DFT results

crystal  symmetry  case  functional  remark  result
monoclinic LaPt$_2$Ge$_2$  P2$_1$/c, #14  (30$\bar{2}$)-oriented surface  r²SCAN  -  surface energy 1.15 J/m²
M-type yttrium tantalate  -  -  DD-r²SCANH with spin-orbit coupling  -  excess of the least direct gap over the band gap by DD-r2SCANH 0.16 eV
Y$_2$Fe$_2$Si$_2$B  Cm, #8  -  r²SCAN  -  formation energy -0.28 eV per atom
cubic SrTiO3  Pm-3m  (110) surface  r²SCAN  may be polar  surface energy 3.70 J/m²